Computed values

PBEsol at r²SCAN's lattice run on quartz-type germanium dioxide, pair made of the hydrogen interstitial and nitrogen on the oxygen site, charge +1, C1 symmetry, local vibrational mode: the 3rd highest of 3, an asymmetric Ge-N-Ge stretch, in a phonon gap (remark: its lab check passed, but had no case like this) finished: vibrational frequency in the harmonic approximation = 683 1/cm